Computed values

[LDA] Ni2SrGe [P6_3/mmc]: density of states within about 0.4 eV of the Fermi level = 0.626 states/eV per atom
[r²SCAN] Hf8C3N3S2 [P-3m1], neutral Hf vacancy (next to 6 N), 48-atom cell: density of states within about 0.4 eV of the Fermi level = 0.241 states/eV per atom
[r²SCAN] Zr7Te [Fm-3m], Cl-for-Te substitution (ClTe), substituted fraction x = 1/4: density of states within about 0.4 eV of the Fermi level = 1.148 states/eV per atom
[HSE06] CuAu5Mn [P4/mmm], neutral Cu-on-Au antisite defect (CuAu) (11-fold site), 28-site supercell: density of states within about 0.4 eV of the Fermi level = 0.199 states/eV per atom, spin polarisation near the Fermi level = -3.94 %, net spin moment of the cell = 19.32 μB, largest spin moment on one atom = 4.581 μB
[HISS] EuPt2Si2 [Fmmm], neutral Si-on-Pt antisite, 30-atom cell: density of states within about 0.4 eV of the Fermi level = 0.338 states/eV per atom, net spin moment of the cell = 0.001 μB, largest spin moment on one atom = 6.923 μB
[PBEsol] Al2ScSi [I-4m2], Pb-for-Si substitution (PbSi), 11.1% Pb substitution: density of states within about 0.4 eV of the Fermi level = 0.363 states/eV per atom
[r²SCAN] Mg4Ca3Sr [P4/mmm]: density of states within about 0.4 eV of the Fermi level = 0.803 states/eV per atom
[optB86b-vdW] Pd6ScLa [P4/mmm], neutral vacancy on the Pd sublattice (VPd) (next to 8 Pd and 4 Sc), 32-site supercell: density of states within about 0.4 eV of the Fermi level = 0.423 states/eV per atom
[r2SCAN-L] MnCr3Hf2 [R-3m], Zr-for-Hf substitution (ZrHf), substituted fraction x = 1/8: density of states within about 0.4 eV of the Fermi level = 0.828 states/eV per atom
[HSE06] Co3Ir3MoW [P-6m2], Pd-for-Co substitution (PdCo), substituted fraction x = 1/9: density of states within about 0.4 eV of the Fermi level = 0.327 states/eV per atom, spin polarisation near the Fermi level = 11.17 %, net spin moment of the cell = 13.4 μB, largest spin moment on one atom = 2.026 μB
[r²SCAN] GaAl3In4N2As6 [Cm]: density of states within about 0.4 eV of the Fermi level = 0.048 states/eV per atom, energy of mixing from In2Al2NAs3 and In2Ga2NAs3 in the Pmm2 structure = 0.658 meV/atom
[LDA] TiAl2 [I4/mmm]: density of states within about 0.4 eV of the Fermi level = 0.657 states/eV per atom
[MS0] ZrScBa2O6 [Fm-3m], Mo-for-Zr substitution (MoZr), substituted fraction x = 1/4 (remark: doubtful): density of states within about 0.4 eV of the Fermi level = 0.493 states/eV per atom
[HSE06+D3(BJ)] AsP [R-3m], S-for-P substitution (SP), substituted fraction x = 1/26: density of states within about 0.4 eV of the Fermi level = 0.134 states/eV per atom
[HSE06] Fe2Zr3Si3 [Cmcm], Sn-for-Si substitution (SnSi) (next to 2 Fe and 7 Zr), substituted fraction x = 1/18: density of states within about 0.4 eV of the Fermi level = 0.510 states/eV per atom
[r2SCAN+D3(BJ)] YBaB12 [Fm-3m], neutral vacancy on the Y sublattice (VY), 56-site supercell: density of states within about 0.4 eV of the Fermi level = 0.049 states/eV per atom